DFT results

Crystal & Symmetry & Case & Functional & Remark & Result \\
\hline
wurtzite GaN & P63mc & Fe on Ga's site, charge 0, spin 5/2, about C3v symmetry, nucleus: N with 3 Ga at 1.95 Å and 1 Fe at 1.97 Å, 1.97 Å from the atom with the most spin & r²SCAN on HSE06 geometries & in a test radical the isotropic part was over 25% off the all-electron value & ¹⁴N isotropic hyperfine coupling constant 6.35 MHz; ¹⁴N dipolar HFCC A_dip (A∥ = A_iso + 2A_dip) 1.00 MHz \\
beta-Si3N4 & P63/m, no. 176 & Fe substitutional on Si (Fe_Si), charge -1, spin 5/2, about Cs symmetry, nucleus: N with 2 Si at 1.68 Å and 1 Fe at 1.90 Å, 1.9 Å from the atom with the most spin & DD-PBE0 on HSE06 geometries & - & ¹⁴N isotropic hyperfine coupling constant 5.53 MHz; ¹⁴N dipolar HFCC A_dip (A∥ = A_iso + 2A_dip) -0.95 MHz; ¹⁴N quadrupole coupling constant e²qQ/h -1.30 MHz; site spin magnetisation (Voronoi-cell integration) 0.177 electrons \\
AlN & - & Al-on-N antisite (Al_N), charge 0, spin 1, about C3v symmetry, nucleus: N with 4 Al at 1.87 to 1.92 Å, 3.17 Å from the atom with the most spin, mean of 6 alike & PBEsol on HSE06 geometries & - & ¹⁴N isotropic hyperfine coupling constant 8.03 MHz; ¹⁴N dipolar HFCC A_dip (A∥ = A_iso + 2A_dip) 1.56 MHz; site spin magnetisation (Voronoi-cell integration) 0.065 electrons \\
orthorhombic Si2N2O & Cmc21, no. 36 & Al–H complex (Al_Si–H_i), charge +1, spin 1/2, about C1 symmetry, nucleus: N with 3 Si at 1.72 to 1.76 Å, 2.76 Å from the atom with the most spin & PBEsol on HSE06 geometries & - & ¹⁴N isotropic hyperfine coupling constant 3.34 MHz; ¹⁴N dipolar HFCC A_dip (A∥ = A_iso + 2A_dip) 2.59 MHz; ¹⁴N quadrupole coupling constant e²qQ/h -1.79 MHz; site spin magnetisation (Voronoi-cell integration) 0.051 electrons \\
h-BN & P63/mmc & vacancy of B next to interstitial H, at the measured lattice, charge -1, spin 1/2, about C2v symmetry, nucleus: N with 3 B at 1.43 to 1.47 Å, 2.45 Å from the atom with the most spin, mean of 2 alike & DD-PBE0 on HSE06 geometries & - & ¹⁴N isotropic hyperfine coupling constant 7.13 MHz; ¹⁴N dipolar HFCC A_dip (A∥ = A_iso + 2A_dip) 1.30 MHz; ¹⁴N quadrupole coupling constant e²qQ/h 0.08 MHz; site spin magnetisation (Voronoi-cell integration) 0.020 electrons \\
Si & - & Al–N complex (Al_Si–N_Si), charge -1, spin 1/2, about Cs symmetry, nucleus: N with 2 Si at 1.79 Å and 1 Al at 1.95 Å, part of the defect, 3.03 Å from the atom with the most spin & HSE06 & - & ¹⁴N isotropic hyperfine coupling constant 37.4 MHz; ¹⁴N dipolar HFCC A_dip (A∥ = A_iso + 2A_dip) 2.98 MHz; ¹⁴N quadrupole coupling constant e²qQ/h -2.06 MHz; quadrupolar asymmetry parameter ηQ 0.76; site spin magnetisation (Voronoi-cell integration) 0.085 electrons; integrated s spin density inside the atomic PAW sphere 0.013 electrons \\